Simulation summary

* reduced-density amorphous InGaZnO₄ (ρ = 4.75 g cm⁻³), Zn atom (bonded to 4 O; 3.62 Å from the defect) at an O vacancy (charge 0; the missing O was bonded to 2 In and 1 Zn; nearest metals In at 2.1 Å, In at 2.2 Å, Zn at 2.5 Å, Zn at 2.8 Å and Zn at 3.6 Å): HSE06 on r2SCAN geometries (remark: such values missed their lab check; a learned potential made the glass) ⁶⁷Zn quadrupole coupling constant (C_Q) 15.8 MHz